{"formula": "Mn-Fe-Ga compound Mn4Fe2Ga3", "sg": "P-3m1", "xc": "r²SCAN", "width of the hyperbolic region [eV]": 0.00, "mean ε2 over 800–2500 nm (interband only, no Drude term)": 20}
{"formula": "Co-Ni-Pt compound Co2Ni5Pt5", "sg": "C2/m", "xc": "r²SCAN", "magnetization M [Bohr magnetons per atom]": 0.84}